Simulation summary

Calculations on a substitutional Sn impurity at the As site (Sn_As) in aluminum arsenide with DD-RSH-CAM (remark: this method missed its lab check on levels) yield an emission linewidth at 300 K for electron capture by the 0 charge state of 0.34 eV. With r²SCAN+rVV10, we obtain for P42/nmc tetragonal ZrO2 containing 3.12% gallium and 3.12% niobium on the metal sites (σ = 0, single SQS configuration, Zr30GaNbO64) a crystal volume per cation-sublattice site of 33.50 Å³. With ωB97M-V without VV10//ωB97X-D3(BJ), we obtain for gaseous AuMe2 (name: dimethylgold) a total dipole moment of 0.14 D. With r²SCAN, we obtain for an O vacancy with added Se near the interface of amorphous SiO2 on amorphous InGaZnO4 (model 2) (0.5 Å into the amorphous InGaZnO4 from interface 1) (remark: one site in one model; the glass itself may hold the carrier; includes a wider rearrangement of the stack; the same calculation in HSE06 missed its lab check) a Fermi level above the amorphous InGaZnO4 VBM at which charge states +2 and 0 have equal formation energy of 0.76 eV. With optB88-vdW//r²SCAN+rVV10, we obtain for the reaction [CHO2]* + Mo(CO)6 → [CHO2]Mo(CO)5* + CO at a full inhibitor layer of HCOOH (bound by HCOOH → CHO2* + ½ H2; 7.2 per nm²) on bare (110) face of molybdenum (simulation cell cross-section 1.54 nm²) (remark: not checked against measurements) an energy of the transition state with respect to the separated reactants of 1.15 eV, an activation barrier from the adsorbed state of 1.63 eV, a reaction energy to the adsorbed products, relative to the separated reactants of 0.66 eV and an E(separated products) − E(separated reactants) of 0.68 eV. With RPBE, we obtain for W Σ7 (321)[-111] symmetric tilt GB (bcc) containing O (one solute per 0.94 nm² of boundary area) (remark: the same calculation in r2SCAN missed its lab check) a solute binding energy at the most stable site relative to an interstitial site in bulk W, negative if bound of -2.84 eV. Calculations on the initial uptake of bis(ethylcyclopentadienyl)ruthenium after the inhibitor butanethiol (100 Pa; a layer with a one-molecule gap in each cell wherever it stays) on Cu(111) (bare) versus SiOCH, represented by methylated amorphous SiO2 with 2.8 Si–CH3 and 1.4 OH per nm² (precursor supplied at 10 Pa) with transition-state theory on rev-vdW-DF2//r²SCAN+rVV10 (no better than guessing on published processes) (remark: this method missed its lab check on sticking probabilities; first steps on ideal surfaces, not a film's selectivity; one patch of a glass that a learned potential made; the limits are for a further step that takes 1 s or no time; the slab may have a lower form; this approach missed its lab check on selectivity; uptake on Cu(111) may be too high; uptake on SiOCH may be too high) yield a lower bound on log10 of the ratio of uptake rates, Cu(111) to SiOCH, at 150 °C of -7.2 and an upper end of the range of log10(rate on Cu(111) / rate on SiOCH) for uptake at 150 °C of -4.3. With GGA-PBEsol, we obtain for a (111) superlattice of rock-salt MgO and BeO (2 and 1 cation planes in turn, stress-free, space group P1, pseudocubic axes a ≤ b ≤ c, single domain at 0 K and fixed strain) (remark: not checked against measurements; the rock-salt cell is probably only metastable; the rock-salt cell is far from its ideal form; functionals give different space groups; r2SCAN+rVV10 misses the rise in permittivity seen in real (Be,Mg)O films) a directionally averaged static relative permittivity εr of 9.38, an out-of-plane static relative permittivity of 9.83, a static dielectric constant along a of 9.38, a static dielectric constant along b of 9.45 and a static permittivity εc of 9.31.